We ran r2SCAN on layered LiRhO2 in R-3m and found that its formation energy is -1.47 eV/atom.
When Ca3As2P in P-62m (+1.5% uniaxial strain along [0001]) is calculated with PBEsol, the calculated band gap is 0.00 eV.
When NiAu4Cd in P4/mmm is calculated with r2SCAN, the volume is 16.7 Å³/atom.
When Mg3Zn2S3Se2 in Cm is calculated with optB88-vdW+U (remark: doubtful: it includes the strain energy of another functional's geometry), the energy of mixing from Zn5S3Se2 and Mg5S3Se2 in the Cm structure is 19.32 meV/atom.